According to r2SCAN+rVV10, a wurtzite Al₀.₆₇Sc₀.₃₃N(0001) capacitor with short-circuited Pt(111) electrodes (8 cation planes thick, ordered alloy with zigzag chains of the rarer cation, fcc Pt strained to fit the film, abrupt single-domain model, with 1/3 N added for each outermost cation at its top interface, polarized away from the top interface) (remark: not checked against measurements; includes any change in the interface's reconstruction) has an uncorrected reaction energy for N uptake by the stoichiometric interface from N₂ at 0 K of 0.80 eV per N added.
At the RPBE on r2SCAN+rVV10 geometries level, a wurtzite Al₀.₆₇Sc₀.₃₃N(0001) capacitor with short-circuited Mo(110) electrodes (8 cation planes thick, ordered alloy with zigzag chains of the rarer cation, bcc Mo strained to fit the film, abrupt single-domain model, with 2/3 N added for each outermost cation at its top interface, polarized away from the top interface) (remark: not checked against measurements; an electrode reconstructed; includes any change in the interface's reconstruction) shows an uncorrected reaction energy for N uptake by the stoichiometric interface from N₂ at 0 K of -0.11 eV per N added.
At the RPBE on r2SCAN+rVV10 geometries level, a wurtzite Al₀.₆₇Sc₀.₃₃N(0001) capacitor with short-circuited Al(111) electrodes (8 cation planes thick, ordered alloy with zigzag chains of the rarer cation, fcc Al strained to fit the film, abrupt single-domain model, with 1/3 N added for each outermost cation at its top interface, polarized toward the top interface) (remark: not checked against measurements; an electrode reconstructed; an electrode reconstructed in the reference capacitor; includes any change in the interface's reconstruction) shows an uncorrected reaction energy for N uptake by the stoichiometric interface from N₂ at 0 K of -1.68 eV per N added.
At the r2SCAN+rVV10 level, a shorted capacitor of polar (Pca21) Hf0.5Zr0.5O2 (111) between Ru(0001) electrodes (6 cation planes thick, ordered alloy, hcp Ru strained to fit the film, abrupt single-domain model, polarization counted from cubic fluorite, with 1/2 N added for each outermost cation at its top interface, polarized away from the top interface) (remark: not checked against measurements; includes any change in the interface's reconstruction) shows an uncorrected reaction energy for N uptake by the stoichiometric interface from N₂ at 0 K of -0.49 eV per N added.